DFT results

Q: What does r2SCAN give for the (010) Ti5Si4 surface in Pnma?
A: The γ_surf is 1.9 J/m².

Q: What does r2SCAN give for the (11-23) BaSr2(AsO4)2 surface in R-3m?
A: The γ_surf is 0.8 J/m².

Q: What does r2SCAN+rVV10 give for Cu3GaTe4 in I-42m?
A: The formation energy is -0.2 eV/atom.

Task: estimate the HSE06 with spin-orbit coupling where it matters, averaged at 300 K, over all directions result for indium monosulfide in R3m.
Answer: HSE06 mean hole effective mass m_h* 0.55 mₑ

Q: What does r2SCAN+U give for Th2S3-type titanium(III) oxide?
A: The formation energy is -3.1 eV/atom.
As measured, Ti2O3 (β, R-3c) has a formation enthalpy of -1520.9 kJ/mol (298 K).

Q: What does PBEsol give for MnBi in P63/mmc?
A: The ρ_el-ph (T = 300 K, lowest-resistivity direction) is 36.19 μΩ cm, the average transport spin polarization P (phonon scattering only) is 54 %, the magnitude of the mean phonon-limited current spin polarization is 54 % and the maximum current spin polarization in any direction (electron–phonon scattering only) is 56 %.

Task: estimate the r2SCAN result for the (201) TbScSe2 surface in C2/m.
Answer: γ_surf 0.7 J/m²

Q: What does r2SCANh give for LaAlTiSnO6 in R3 (remark: without LO-TO splitting)?
A: The top zone-centre optical mode is 805 1/cm.

Q: What does HSE06 give for ZnSi2As2Te2 in P-42_1m?
A: The average volume per atom is 26 Å³ per atom.

Task: estimate the LDA result for ScTiH3 in P4/nmm.
Answer: density ρ 3.59 g cm⁻³, energy relative to competing phases 61 meV/atom and DOS(E_F) 0.37 per eV per atom

Q: What does r2SCAN give for MgTa3B8 in P6/mmm?
A: The total magnetic moment per atom is 0.0 μB per atom.

Task: estimate the r2SCAN result for Si2(CN2)N2 in Aea2.
Answer: ε_∞ (r2SCAN) 3.35

Task: estimate the r2SCAN result for La4Ti2W7O27 in P321.
Answer: formation energy -2.8 eV/atom

Task: estimate the r2SCAN result for yttrium carbodiimide in C2/m.
Answer: shear modulus μ 46 GPa and Young's modulus of elasticity 122 GPa

Q: What does r2SCAN give for Bi2Te3-type indium(III) telluride in R-3m?
A: The transport spin polarisation P_t (negative for minority spin) is 0.00 %, the smallest principal plasma frequency is 2.48 eV, the intraband plasma frequency maximised over crystal directions is 3.36 eV, the resistivity × mean free path (ρλ) is 43.8 10⁻¹⁶ Ω m², the ρ_0λ along the optimal transport axis is 29.9 10⁻¹⁶ Ω m² and the ρλ along the worst axis is 57.2 10⁻¹⁶ Ω m².

Q: What does r2SCAN give for Fe6WO12 in R-3?
A: The largest local moment is 3.80 Bohr magnetons, the μ_0M is 0.00 T and the E(lowest non-FM order) − E(FM) is -187 meV per magnetic atom.